DFT results

[HSE] PbGe3STe2Se [Cm] (remark: doubtful: it includes the strain energy of another functional's geometry): excess enthalpy over a mechanical mixture of Cm PbGe3SSe3 and Cm PbGe3STe3 = 4.728 meV per atom